When Ta3Ru (space group Pm-3n, cubic) is calculated with r2SCAN, the volume is 16.9 Å³/atom.